We ran hybrid DFT (HSE06) on Cu5Pt5InPb (Pmmm) (1:1 superlattice) and found that its density of states N(E) averaged over approximately E_F ± 0.4 eV is 0.228 states/eV per atom.

When LaAuInGa2 (Imm2) is calculated with DFT (PBEsol), the density of states N(E) averaged over approximately E_F ± 0.4 eV is 0.309 states/eV per atom.